Simulation summary

monoclinic HfO2 (P21/c), Mg on Hf's site next to N on O's site, charge 0, spin 1/2, on the O site with 3 Hf at a mean 2.08 Å, about C1 symmetry, nucleus: Hf with 6 O at 2.09 to 2.19 Å and 1 N at 2.21 Å, 2.21 Å from the atom with the most spin; DD-PBE0 on HSE06 geometries (remark: the isotropic part lacks core polarization); A$_{iso}$(¹⁷⁷Hf): -23.8 MHz; ¹⁷⁷Hf anisotropic hyperfine parameter b (A∥ = a + 2b): -0.87 MHz